Q: What does MACE-MPA-0 (machine-learned potential) give for LaYO2 (space group R-3m) (remark: without LO-TO splitting)?
A: The highest zone-center phonon is 554 cm⁻¹.